First-principles data

1. NbRu₂Al (P4/mmm, #123): PBE average DOS within approximately ±0.2 eV of the Fermi level 0.310 states/eV per atom
2. ordered Hf₀.₅Ti₀.₅O₂ (P2₁/m, #11), (010)-oriented surface, 7.3 Å slab: HSE06 theoretical minimum vertical band gap 5.103 eV
3. CdCuS₂ (P3m1, #156), (11-20)-oriented surface, 3.8 Å slab: MACE-MPA-0 (machine-learned potential) surface energy γ 0.17 J/m²
4. SrPbHf₂Si₆O₁₈ (P312, #149): LDA directional harmonic mean hole mass ⟨1/mh*⟩⁻¹ 2.574 m₀
5. TiZrCN (R3m, #160), B(N) (next to 6 Ti), 25% B doping: r²SCAN a-axis lattice constant 3.201 Å, unit-cell edge length c 31.20 Å, average distance from the dopant site to its 6 nearest neighbors 2.262 Å, ΔV_atom/V_atom 2.298 %
6. NiCu (P-6m2, #187): PBEsol volume 10.8 Å^3/atom
7. In4Te2SeS, sheet: PET-OMAD-S (machine-learned potential) formation energy from the elements -0.37 eV/atom
8. ordered In₀.₅Ga₀.₅P₀.₅As₀.₅ (R3m, #160), In(As)⁰, 28-atom supercell: PBEsol (remark: doubtful) net spin magnetic moment per cell 0.283 Bohr magnetons, highest spin magnetic moment among all atomic sites 0.060 Bohr magnetons
9. Al₃As₃N₈ (Pm, #6), Asᵢ⁰, 28-atom cell, chemical potentials of the pure elements: PBE energy of formation 0.68 eV
10. GaAlInP₂As (Cm, #8), O(P) (next to 2 Al and 2 Ga), 1 of 12 replaced: PBE+D3(BJ) theoretical energy of the lowest unoccupied state relative to the highest occupied state 0.000 eV
11. CoNi₃Pd₄ (R-3m, #166): SevenNet-0 (machine-learned potential) Debye temperature (elastic) 316.6 K
12. HfTaTe₄ (P2/m, #10): LDA average DOS within approximately ±0.4 eV of the Fermi level 0.515 states/eV per atom